Calculated properties

| Crystal | Space group | Functional | AFQMC cohesive energy [eV per atom] | Correlation share of E_coh [%] |
|---|---|---|---|---|
| SiF4 | No. 216 | AFQMC on cohesion (with the RPA's size correction) | 4.99 | 26.1 |
| Al2SiS | No. 122 | AFQMC on cohesion (with the RPA's size correction) | 4.20 | 36 |
| β-cryolite (AlNa3F6) | No. 71 | AFQMC on cohesion (with the RPA's size correction) | 4.57 | 25.3 |
| titanium tin oxide Ti3SnO8 | No. 65 | AFQMC on cohesion (with the RPA's size correction) | 6.15 | 43 |
| KSCN | Pbcm | AFQMC on cohesion (with the RPA's size correction) | 4.60 | 39 |
| KSbS2 | No. 15 | AFQMC on cohesion (with the RPA's size correction) | 3.275 | 50 |
| lead tin sulfide PbSnS2 | No. 26 | AFQMC on cohesion (with the RPA's size correction) | 3.769 | 53 |
| lithium calcium aluminum nitride LiCaAlN2 | No. 14 | AFQMC on cohesion (with the RPA's size correction) | 4.561 | 41 |
| zinc indium selenide ZnIn2Se4 | No. 82 | AFQMC on cohesion (with the RPA's size correction) | 3.176 | 43 |
| ordered Sr0.75Ca0.25O | No. 221 | AFQMC on cohesion (with the RPA's size correction) | 5.266 | 36 |
| Rb2NaBiF6 | Fm-3m | AFQMC on cohesion (with the RPA's size correction) | 3.835 | 36 |
| antiperovskite Li3OCl | - | AFQMC on cohesion (with the RPA's size correction) | 3.854 | 31 |
| double perovskite ZnSr2TeO6 | No. 87 | AFQMC on cohesion (with the RPA's size correction) | 4.63 | 44.3 |
| CaKBO3 | No. 15 | AFQMC on cohesion (with the RPA's size correction) | 5.62 | 29 |
| magnesium platinum oxide MgPt3O6 | No. 65 | AFQMC on cohesion (with the RPA's size correction) | 4.683 | 59 |
| CaB2C6 | No. 42 | AFQMC on cohesion (with the RPA's size correction) | 6.731 | 27 |